Pt(111)/a-SiO2/Pt(111), Si atom (bonded to 4 O at 1.61 to 1.62 Å; 4.3 Å into the amorphous SiO2 from the electrode's outer plane) in a stack by PBEsol ΔSCF on r2SCAN geometries (remark: atoms' shifts narrowly missed their lab check; one small model of the interface; the stack has a lower, rebuilt form; the oxide's binding energies are probably too high) -> Si 2p core-electron binding energy (CEBE) from the Fermi level, with one-line calibration to experiment 102.77 eV